{"compound": "Cl + I system (two neutral atoms in free space)", "system": "lowest-lying state found, central collision (b = 0), energy in the centre-of-mass frame", "method": "scalar-relativistic CCSD(T)", "remark": "not checked against measurements", "distance of closest approach (at 1 eV) [Å]": 1.873, "distance of closest approach (at 3 eV) [Å]": 1.792, "distance of closest approach (at 10 eV) [Å]": 1.628, "distance of closest approach (at 30 eV) [Å]": 1.415, "distance of closest approach (at 100 eV) [Å]": 1.131, "distance of closest approach (at 300 eV) [Å]": 0.848}
{"compound": "an isolated pair of neutral Y and Xe atoms", "system": "lowest electronic state found, head-on collision, by centre-of-mass energy", "method": "scalar-relativistic MP2", "remark": "not checked against measurements; less sure, as one determinant describes the pair poorly", "distance of closest approach (at 10 eV) [Å]": 1.985}
{"compound": "P + Te system (two neutral atoms in free space)", "system": "lowest-lying state found, central collision (b = 0), energy in the centre-of-mass frame", "method": "scalar-relativistic Hartree-Fock", "remark": "not checked against measurements", "distance of closest approach (at 1 eV) [Å]": 1.934, "distance of closest approach (at 3 eV) [Å]": 1.823, "distance of closest approach (at 10 eV) [Å]": 1.631, "distance of closest approach (at 30 eV) [Å]": 1.397, "distance of closest approach (at 100 eV) [Å]": 1.084, "distance of closest approach (at 300 eV) [Å]": 0.816}
{"compound": "Na + V system (two neutral atoms in free space)", "system": "lowest-lying state found, central collision (b = 0), energy in the centre-of-mass frame", "method": "scalar-relativistic PBE0", "remark": "not checked against measurements", "distance of closest approach (at 1000 eV) [Å]": 0.411, "distance of closest approach (at 3000 eV) [Å]": 0.2576}
{"compound": "Mn + Te system (two neutral atoms in free space)", "system": "lowest-lying state found, central collision (b = 0), energy in the centre-of-mass frame", "method": "scalar-relativistic CCSD(T)", "remark": "not checked against measurements", "distance of closest approach (at 1 eV) [Å]": 1.932, "distance of closest approach (at 3 eV) [Å]": 1.834, "distance of closest approach (at 10 eV) [Å]": 1.644, "distance of closest approach (at 100 eV) [Å]": 1.122, "distance of closest approach (at 300 eV) [Å]": 0.866, "distance of closest approach (at 1000 eV) [Å]": 0.617}
{"compound": "Be + Na system (two neutral atoms in free space)", "system": "lowest-lying state found, central collision (b = 0), energy in the centre-of-mass frame", "method": "scalar-relativistic LDA", "remark": "not checked against measurements", "distance of closest approach (at 1000 eV) [Å]": 0.209, "distance of closest approach (at 3000 eV) [Å]": 0.1112}
{"compound": "Ne + Y system (two neutral atoms in free space)", "system": "lowest-lying state found, central collision (b = 0), energy in the centre-of-mass frame", "method": "scalar-relativistic ωB97M-V", "remark": "not checked against measurements", "distance of closest approach (at 1000 eV) [Å]": 0.4646, "distance of closest approach (at 3000 eV) [Å]": 0.3032}
{"compound": "Na + Co system (two neutral atoms in free space)", "system": "lowest-lying state found, central collision (b = 0), energy in the centre-of-mass frame", "method": "scalar-relativistic MP2", "remark": "not checked against measurements; less sure, as one determinant describes the pair poorly", "distance of closest approach (at 3000 eV) [Å]": 0.2737}
{"compound": "Fe + Zr system (two neutral atoms in free space)", "system": "lowest-lying state found, central collision (b = 0), energy in the centre-of-mass frame", "method": "scalar-relativistic Hartree-Fock", "remark": "not checked against measurements", "distance of closest approach (at 10 eV) [Å]": 1.560, "distance of closest approach (at 30 eV) [Å]": 1.259, "distance of closest approach (at 100 eV) [Å]": 1.003, "distance of closest approach (at 300 eV) [Å]": 0.797, "distance of closest approach (at 1000 eV) [Å]": 0.591, "distance of closest approach (at 3000 eV) [Å]": 0.4104}
{"compound": "an isolated pair of neutral Ca and Au atoms", "system": "lowest electronic state found, head-on collision, by centre-of-mass energy", "method": "scalar-relativistic PBE0", "remark": "not checked against measurements", "distance of closest approach (at 1000 eV) [Å]": 0.633, "distance of closest approach (at 3000 eV) [Å]": 0.4472}
{"compound": "Mg + Si system (two neutral atoms in free space)", "system": "lowest-lying state found, central collision (b = 0), energy in the centre-of-mass frame", "method": "scalar-relativistic Hartree-Fock", "remark": "not checked against measurements", "distance of closest approach (at 1 eV) [Å]": 1.994, "distance of closest approach (at 3 eV) [Å]": 1.814, "distance of closest approach (at 10 eV) [Å]": 1.510, "distance of closest approach (at 30 eV) [Å]": 1.136, "distance of closest approach (at 100 eV) [Å]": 0.812, "distance of closest approach (at 300 eV) [Å]": 0.594}
{"compound": "Pd + Ag system (two neutral atoms in free space)", "system": "lowest-lying state found, central collision (b = 0), energy in the centre-of-mass frame", "method": "scalar-relativistic LDA", "remark": "not checked against measurements", "distance of closest approach (at 1 eV) [Å]": 1.938, "distance of closest approach (at 3 eV) [Å]": 1.843, "distance of closest approach (at 10 eV) [Å]": 1.663, "distance of closest approach (at 30 eV) [Å]": 1.449, "distance of closest approach (at 100 eV) [Å]": 1.185, "distance of closest approach (at 300 eV) [Å]": 0.935}
{"compound": "Zn + Bi system (two neutral atoms in free space)", "system": "lowest-lying state found, central collision (b = 0), energy in the centre-of-mass frame", "method": "scalar-relativistic MP2", "remark": "not checked against measurements; lacks spin-orbit coupling, which matters here", "distance of closest approach (at 1 eV) [Å]": 2.203, "distance of closest approach (at 3 eV) [Å]": 1.949, "distance of closest approach (at 10 eV) [Å]": 1.683, "distance of closest approach (at 30 eV) [Å]": 1.431, "distance of closest approach (at 100 eV) [Å]": 1.160}
{"compound": "an isolated pair of neutral V and Kr atoms", "system": "lowest electronic state found, head-on collision, by centre-of-mass energy", "method": "scalar-relativistic LDA", "remark": "not checked against measurements", "distance of closest approach (at 1 eV) [Å]": 2.055, "distance of closest approach (at 3 eV) [Å]": 1.865, "distance of closest approach (at 10 eV) [Å]": 1.609, "distance of closest approach (at 30 eV) [Å]": 1.341, "distance of closest approach (at 100 eV) [Å]": 1.048, "distance of closest approach (at 300 eV) [Å]": 0.803}
{"compound": "Tc + Cs system (two neutral atoms in free space)", "system": "lowest-lying state found, central collision (b = 0), energy in the centre-of-mass frame", "method": "scalar-relativistic MP2", "remark": "not checked against measurements", "distance of closest approach (at 1 eV) [Å]": 2.234, "distance of closest approach (at 3 eV) [Å]": 1.995, "distance of closest approach (at 10 eV) [Å]": 1.757, "distance of closest approach (at 30 eV) [Å]": 1.525, "distance of closest approach (at 100 eV) [Å]": 1.240, "distance of closest approach (at 300 eV) [Å]": 0.979}
{"compound": "Hf + Au system (two neutral atoms in free space)", "system": "lowest-lying state found, central collision (b = 0), energy in the centre-of-mass frame", "method": "scalar-relativistic PBE0", "remark": "not checked against measurements", "distance of closest approach (at 300 eV) [Å]": 0.998, "distance of closest approach (at 1000 eV) [Å]": 0.767, "distance of closest approach (at 3000 eV) [Å]": 0.582}
{"compound": "an isolated pair of neutral P and Kr atoms", "system": "lowest electronic state found, head-on collision, by centre-of-mass energy", "method": "scalar-relativistic MP2", "remark": "not checked against measurements", "distance of closest approach (at 1 eV) [Å]": 2.587, "distance of closest approach (at 3 eV) [Å]": 2.063, "distance of closest approach (at 10 eV) [Å]": 1.633, "distance of closest approach (at 30 eV) [Å]": 1.343, "distance of closest approach (at 100 eV) [Å]": 1.036, "distance of closest approach (at 300 eV) [Å]": 0.752}
{"compound": "C + S system (two neutral atoms in free space)", "system": "lowest-lying state found, central collision (b = 0), energy in the centre-of-mass frame", "method": "scalar-relativistic CCSD(T)", "remark": "not checked against measurements; the basis may hold a barely bound electron too tightly", "distance of closest approach (at 3000 eV) [Å]": 0.1729}
{"compound": "an isolated pair of neutral Na and Sr atoms", "system": "lowest electronic state found, head-on collision, by centre-of-mass energy", "method": "scalar-relativistic r²SCAN", "remark": "not checked against measurements", "distance of closest approach (at 1000 eV) [Å]": 0.4773, "distance of closest approach (at 3000 eV) [Å]": 0.3112}
{"compound": "an isolated pair of neutral Co and Rh atoms", "system": "lowest electronic state found, head-on collision, by centre-of-mass energy", "method": "scalar-relativistic PBE0", "remark": "not checked against measurements", "distance of closest approach (at 1 eV) [Å]": 1.699, "distance of closest approach (at 3 eV) [Å]": 1.620, "distance of closest approach (at 10 eV) [Å]": 1.448, "distance of closest approach (at 30 eV) [Å]": 1.253, "distance of closest approach (at 100 eV) [Å]": 1.018, "distance of closest approach (at 300 eV) [Å]": 0.806}
{"compound": "K + Pd system (two neutral atoms in free space)", "system": "lowest-lying state found, central collision (b = 0), energy in the centre-of-mass frame", "method": "scalar-relativistic LDA", "remark": "not checked against measurements", "distance of closest approach (at 1000 eV) [Å]": 0.578, "distance of closest approach (at 3000 eV) [Å]": 0.3947}
{"compound": "an isolated pair of neutral Tc and Ru atoms", "system": "lowest electronic state found, head-on collision, by centre-of-mass energy", "method": "scalar-relativistic LDA", "remark": "not checked against measurements", "distance of closest approach (at 1 eV) [Å]": 1.562, "distance of closest approach (at 3 eV) [Å]": 1.529, "distance of closest approach (at 10 eV) [Å]": 1.443, "distance of closest approach (at 30 eV) [Å]": 1.308, "distance of closest approach (at 100 eV) [Å]": 1.106, "distance of closest approach (at 300 eV) [Å]": 0.902}
{"compound": "K + Br system (two neutral atoms in free space)", "system": "lowest-lying state found, central collision (b = 0), energy in the centre-of-mass frame", "method": "scalar-relativistic CCSD(T)", "remark": "not checked against measurements", "distance of closest approach (at 1 eV) [Å]": 1.990, "distance of closest approach (at 3 eV) [Å]": 1.896, "distance of closest approach (at 10 eV) [Å]": 1.689, "distance of closest approach (at 30 eV) [Å]": 1.396, "distance of closest approach (at 100 eV) [Å]": 1.065, "distance of closest approach (at 300 eV) [Å]": 0.789}
{"compound": "H + Cd system (two neutral atoms in free space)", "system": "lowest-lying state found, central collision (b = 0), energy in the centre-of-mass frame", "method": "scalar-relativistic ωB97M-V", "remark": "not checked against measurements", "distance of closest approach (at 1000 eV) [Å]": 0.197, "distance of closest approach (at 3000 eV) [Å]": 0.1056}
{"compound": "Cd + In system (two neutral atoms in free space)", "system": "lowest-lying state found, central collision (b = 0), energy in the centre-of-mass frame", "method": "scalar-relativistic ωB97M-V", "remark": "not checked against measurements", "distance of closest approach (at 1 eV) [Å]": 2.311, "distance of closest approach (at 3 eV) [Å]": 2.081, "distance of closest approach (at 10 eV) [Å]": 1.793, "distance of closest approach (at 30 eV) [Å]": 1.524, "distance of closest approach (at 100 eV) [Å]": 1.238, "distance of closest approach (at 300 eV) [Å]": 0.976}
{"compound": "Na + Zn system (two neutral atoms in free space)", "system": "lowest-lying state found, central collision (b = 0), energy in the centre-of-mass frame", "method": "scalar-relativistic ωB97M-V", "remark": "not checked against measurements", "distance of closest approach (at 1 eV) [Å]": 2.186, "distance of closest approach (at 3 eV) [Å]": 1.835, "distance of closest approach (at 10 eV) [Å]": 1.432, "distance of closest approach (at 30 eV) [Å]": 1.133, "distance of closest approach (at 100 eV) [Å]": 0.873, "distance of closest approach (at 300 eV) [Å]": 0.647}
{"compound": "Al + Nb system (two neutral atoms in free space)", "system": "lowest-lying state found, central collision (b = 0), energy in the centre-of-mass frame", "method": "scalar-relativistic LDA", "remark": "not checked against measurements", "distance of closest approach (at 1 eV) [Å]": 1.829, "distance of closest approach (at 3 eV) [Å]": 1.714, "distance of closest approach (at 10 eV) [Å]": 1.512, "distance of closest approach (at 30 eV) [Å]": 1.275, "distance of closest approach (at 100 eV) [Å]": 1.004, "distance of closest approach (at 300 eV) [Å]": 0.737}
{"compound": "Ca + Pb system (two neutral atoms in free space)", "system": "lowest-lying state found, central collision (b = 0), energy in the centre-of-mass frame", "method": "scalar-relativistic MP2", "remark": "not checked against measurements", "distance of closest approach (at 300 eV) [Å]": 0.895, "distance of closest approach (at 1000 eV) [Å]": 0.646, "distance of closest approach (at 3000 eV) [Å]": 0.4542}
{"compound": "C + Pb system (two neutral atoms in free space)", "system": "lowest-lying state found, central collision (b = 0), energy in the centre-of-mass frame", "method": "scalar-relativistic CCSD(T)", "remark": "not checked against measurements; lacks spin-orbit coupling, which matters here", "distance of closest approach (at 1 eV) [Å]": 1.580, "distance of closest approach (at 3 eV) [Å]": 1.502, "distance of closest approach (at 10 eV) [Å]": 1.347, "distance of closest approach (at 30 eV) [Å]": 1.147, "distance of closest approach (at 100 eV) [Å]": 0.895}
{"compound": "Ne + Kr system (two neutral atoms in free space)", "system": "lowest-lying state found, central collision (b = 0), energy in the centre-of-mass frame", "method": "scalar-relativistic CCSD(T)", "remark": "the same calculation in r2SCAN missed its lab check on noble gases' repulsion below 80 eV", "distance of closest approach (at 1 eV) [Å]": 2.212, "distance of closest approach (at 3 eV) [Å]": 1.916, "distance of closest approach (at 10 eV) [Å]": 1.571, "distance of closest approach (at 30 eV) [Å]": 1.220, "distance of closest approach (at 100 eV) [Å]": 0.898, "distance of closest approach (at 300 eV) [Å]": 0.676}
{"compound": "an isolated pair of neutral H and Te atoms", "system": "lowest electronic state found, head-on collision, by centre-of-mass energy", "method": "scalar-relativistic MP2", "remark": "not checked against measurements", "distance of closest approach (at 1000 eV) [Å]": 0.2062, "distance of closest approach (at 3000 eV) [Å]": 0.1101}
{"compound": "Ru + Cs system (two neutral atoms in free space)", "system": "lowest-lying state found, central collision (b = 0), energy in the centre-of-mass frame", "method": "scalar-relativistic ωB97M-V", "remark": "not checked against measurements", "distance of closest approach (at 1 eV) [Å]": 2.007, "distance of closest approach (at 3 eV) [Å]": 1.896, "distance of closest approach (at 10 eV) [Å]": 1.713, "distance of closest approach (at 30 eV) [Å]": 1.497, "distance of closest approach (at 100 eV) [Å]": 1.227, "distance of closest approach (at 300 eV) [Å]": 0.979}